Computed values

When orthorhombic aluminum orthotantalate (AlTaO4) [#65] is calculated with PBE (remark: without LO-TO splitting), the maximum zone-center phonon frequency (no LO-TO splitting) is 821 cm^-1.